1. KSO3Cl (P-3m1): r2SCAN + spin-orbit coupling spin-splitting energy ΔE (VB) 0.00 meV, k-linear spin-splitting coefficient of the valence band 0.00 eV Å, conduction band spin-splitting energy 0.00 meV, spin-splitting coefficient αCB 0.00 eV Å
2. Pb2HF5 (Cmcm, orthorhombic): r2SCAN + spin-orbit coupling spin-splitting energy ΔE (VB) 0.00 meV, k-linear spin-splitting coefficient of the valence band 0.00 eV Å, conduction band spin-splitting energy 0.00 meV, spin-splitting coefficient αCB 0.00 eV Å
3. CaAg2HgBr6 (R3): r2SCAN + spin-orbit coupling spin-splitting energy ΔE (VB) 0.00 meV, k-linear spin-splitting coefficient of the valence band 0.10 eV Å, conduction band spin-splitting energy 0.00 meV
4. C12H16B2Mg (P2_1/c, monoclinic): r2SCAN + spin-orbit coupling spin-splitting energy ΔE (VB) 0.00 meV, k-linear spin-splitting coefficient of the valence band 0.00 eV Å, conduction band spin-splitting energy 0.00 meV, spin-splitting coefficient αCB 0.00 eV Å
5. Ga3AgFr2F12 (R-3m, rhombohedral): r2SCAN + spin-orbit coupling spin-splitting energy ΔE (VB) 0.00 meV, k-linear spin-splitting coefficient of the valence band 0.00 eV Å, conduction band spin-splitting energy 0.00 meV, spin-splitting coefficient αCB 0.00 eV Å
6. alpha-LiNH2 (I-4, tetragonal): r2SCAN + spin-orbit coupling spin-splitting energy ΔE (VB) 0.00 meV, conduction band spin-splitting energy 0.00 meV
7. GaInNa2Br4 (P2/m, monoclinic): r2SCAN + spin-orbit coupling spin-splitting energy ΔE (VB) 0.00 meV, k-linear spin-splitting coefficient of the valence band 0.00 eV Å, conduction band spin-splitting energy 0.00 meV, spin-splitting coefficient αCB 0.00 eV Å
8. CsSrBr2Cl (P4/mbm): r2SCAN + spin-orbit coupling spin-splitting energy ΔE (VB) 0.00 meV, k-linear spin-splitting coefficient of the valence band 0.00 eV Å, conduction band spin-splitting energy 0.00 meV, spin-splitting coefficient αCB 0.00 eV Å